First-principles data

Calculations on an O atom (bonded to 2 Ga and 1 Zn; 3.51 Å from the defect) at interstitial H (charge -1; as a hydroxyl; nearest metals Ga at 2.4 Å, Zn at 2.6 Å, In at 2.8 Å, In at 2.9 Å and Ga at 3.2 Å) in amorphous In-Ga-Zn-O (In:Ga:Zn = 1:4:1) with r²SCAN (remark: not checked against measurements; a learned potential made the glass; metals trap two of the electrons, and in HSE06 such forms are almost never as stable as charge +1; without the cell's charged background, about 0.2 eV higher per unit of positive charge; with the core hole its sign may differ) yield an initial-state O 1s binding energy relative to the average for oxygen in the defect-free film of 0.09 eV and an initial-state ΔBE(O 1s) vs. the same atom without the defect of 0.07 eV.

Calculations on an O atom (bonded to 1 Ga and 2 Zn; 1.82 Å from the defect) at interstitial H (charge -1; as a hydroxyl; nearest metals Ga at 2.3 Å, Ga at 2.3 Å, Zn at 2.4 Å, Zn at 2.5 Å and In at 3.2 Å) in amorphous InGaZnO4 quenched at 270 K/ps with r²SCAN (remark: not checked against measurements; a learned potential made the glass; metals trap two of the electrons, and in HSE06 such forms are almost never as stable as charge +1; includes a lasting rearrangement of the glass; without the cell's charged background, about 0.2 eV higher per unit of positive charge; with the core hole its sign may differ) yield an initial-state O 1s binding energy relative to the average for oxygen in the defect-free film of -0.14 eV and an initial-state ΔBE(O 1s) vs. the same atom without the defect of -0.01 eV.